B2 ScAg
functional: LDA
mean density of states in a window of roughly ±0.2 eV centred on EF: 0.856 states/eV per atom
average Fermi velocity: 4.339 10⁵ m/s
arithmetic mean of the Voigt and Reuss shear moduli: 35.27 GPa
E_Hill: 94.91 GPa
second-order elastic constant C11: 129.6 GPa
second-order elastic constant C12: 88.88 GPa

MoTaS4, two-dimensional (2D) nanosheet
functional: PBEsol
mean density of states in a window of roughly ±0.2 eV centred on EF: 0.446 states/eV per atom

Mn2IrCoGe2 (space group P-6m2), -1% biaxial strain in the (0001) plane
functional: PBEsol
mean density of states in a window of roughly ±0.2 eV centred on EF: 0.715 states/eV per atom
DOS spin polarization near EF: -3.87 %
maximum local spin moment: 2.595 Bohr magnetons
strain energy: 3.748 meV per atom
avg. in-plane stress (+ = tension): -4.944 GPa

KLaNb2O6 (space group P4/mmm)
functional: AM05
mean density of states in a window of roughly ±0.2 eV centred on EF: 0.287 states/eV per atom

Mn3PtNi2Sb3 (space group P3m1), -3% biaxial strain in the (0001) plane
functional: PBEsol
mean density of states in a window of roughly ±0.2 eV centred on EF: 0.231 states/eV per atom
DOS spin polarization near EF: 85.74 %
maximum local spin moment: 3.605 Bohr magnetons
strain energy: 18.68 meV per atom
avg. in-plane stress (+ = tension): -5.972 GPa

AuAg3 (space group P-6m2)
functional: AM05
mean density of states in a window of roughly ±0.2 eV centred on EF: 0.279 states/eV per atom
average Fermi velocity: 12.84 10⁵ m/s

hcp Zn (space group P63/mmc), +1.5% biaxial strain in the (11-20) plane
functional: PBEsol
mean density of states in a window of roughly ±0.2 eV centred on EF: 0.191 states/eV per atom
average Fermi velocity: 14.01 10⁵ m/s
strain energy: 3.103 meV per atom
avg. in-plane stress (+ = tension): 2.878 GPa

HfCrFe2 (space group P4/mmm), -1.2% uniaxial strain along [001]
functional: PBEsol
mean density of states in a window of roughly ±0.2 eV centred on EF: 1.111 states/eV per atom
average Fermi velocity: 2.064 10⁵ m/s
strain energy: 1.509 meV per atom
uniaxial tensile stress (negative in compression): -2.897 GPa

MgAl3 (space group Cmmm)
functional: WC
mean density of states in a window of roughly ±0.2 eV centred on EF: 0.373 states/eV per atom
arithmetic mean of the Voigt and Reuss shear moduli: 35.05 GPa
E_Hill: 89.57 GPa
VRH Poisson's ratio: 0.278
longitudinal sound velocity vl (polycrystalline): 6.793 km s⁻¹
vt (polycrystal): 3.767 km s⁻¹

BePbSTe (space group R3m), -2.4% uniaxial strain along [11-20]
functional: vdW-DF-cx
remark: doubtful
mean density of states in a window of roughly ±0.2 eV centred on EF: 0.263 states/eV per atom

CuIn4 (space group I4/mmm), +1% uniaxial strain along [001]
functional: AM05
mean density of states in a window of roughly ±0.2 eV centred on EF: 0.404 states/eV per atom

HfMoN2 (space group P-3m1)
functional: LDA
mean density of states in a window of roughly ±0.2 eV centred on EF: 0.285 states/eV per atom

Au2GaAlO4 (space group P-3m1), on the lattice of In2GaAlO4
functional: LDA
remark: doubtful
mean density of states in a window of roughly ±0.2 eV centred on EF: 0.078 states/eV per atom

NiAuSn8 (space group C222)
functional: r2SCAN
mean density of states in a window of roughly ±0.2 eV centred on EF: 0.363 states/eV per atom

epsilon-TaN (space group P-62m), +1.6% uniaxial strain along [0001]
functional: PBEsol
mean density of states in a window of roughly ±0.2 eV centred on EF: 0.099 states/eV per atom
strain energy: 5.269 meV per atom
uniaxial tensile stress (negative in compression): 9.536 GPa

Co2OTe (space group P3m1)
functional: PBEsol
mean density of states in a window of roughly ±0.2 eV centred on EF: 0.709 states/eV per atom
average Fermi velocity: 1.879 10⁵ m/s
DOS spin polarization near EF: -28.97 %
maximum local spin moment: 2.076 Bohr magnetons